* S3Se3Zr2, sheet: DFT-r2SCAN (remark: doubtful) electron affinity 5.1 eV
* As2Se3, sheet: TPSS electron affinity 4.3 eV